DFT results

Ni5Mn2Sb [#139] by OFR2 (remark: doubtful: it includes the strain energy of another functional's geometry) => formation energy -0.16 eV/atom
Mg4Pt2PdAu [#166] by rev-vdW-DF2 (remark: doubtful: the cell isn't fully relaxed) => formation energy -0.70 eV/atom